Computed values

formula & case & theory & remark & result \\
\hline
initially bare Al(111), then modified (added O: 10.9 per nm²) & recoil ejection of O from the surface, kick along the outward normal to the O atom, which has 3 O-Al bonds to the surface and lies 0.02 Å below the highest atom, 0.83 nm² cell at 0 K & RPBE on r²SCAN geometries & the same calculation in r2SCAN missed its lab check on differences between elements' cohesive energies & frozen-geometry removal energy E$_{rem}$ of neutral O 7.72 eV \\
(001) surface of monoclinic HfO$_{2}$, bare and reconstructed & recoil ejection of O from the surface, kick along the outward normal to the O atom, which has 3 O-Hf bonds to the surface and lies 1.59 Å below the highest atom, 1.06 nm² cell at 0 K & HSE06 on r²SCAN geometries & not checked against measurements & frozen-geometry removal energy E$_{rem}$ of neutral O 9.49 eV \\
α-Al$_{2}$O$_{3}$ (0001) surface after substituting 2 F for O at 0.7 per square nanometre, starting from the bare surface & recoil ejection of AlF from the surface, kick along the outward normal to the group AlF as a whole, which has 2 Al-O and 1 Al-F bonds to the surface and whose Al lies 1.63 Å below the highest atom, 1.37 nm² cell at 0 K & RPBE on r²SCAN geometries & not checked against measurements & neutral AlF removal energy at frozen geometry 9.43 eV \\
Si(110), with one H on each top Si atom, then modified (added HF: 0.8 per nm²) & recoil ejection of SiHF from the surface, kick along the outward normal to the group SiHF as a whole, which has 2 Si-Si bonds to the surface and whose Si lies 1.45 Å below the highest atom, 1.25 nm² cell at 0 K & PBEsol on r²SCAN geometries & the same calculation in r2SCAN missed its lab check on differences between elements' cohesive energies & neutral SiHF removal energy at frozen geometry 4.66 eV \\
copper (110) (clean starting surface, added chlorine coverage 16.7 nm⁻²) & recoil ejection of Cl from the surface, kick along the outward normal to the Cl atom, which has 2 Cl-Cu bonds to the surface and lies 2.61 Å below the highest atom, 0.72 nm² cell at 0 K & RPBE on r²SCAN geometries & the same calculation in r2SCAN missed its lab check on differences between elements' cohesive energies & frozen-geometry removal energy E$_{rem}$ of neutral Cl 3.82 eV \\
initially bare Mo(100), then modified (added Cl: 2.5 per nm²) & recoil ejection of MoCl from the surface, kick along the outward normal to the group MoCl as a whole with ligands that it shared with its neighbours, which has 9 Mo-Mo and 1 Cl-Mo bonds to the surface and whose Mo lies 2.12 Å below the highest atom, 0.79 nm² cell at 0 K & r²SCAN & this method missed its lab check on differences between elements' cohesive energies & neutral MoCl removal energy at frozen geometry 7.50 eV \\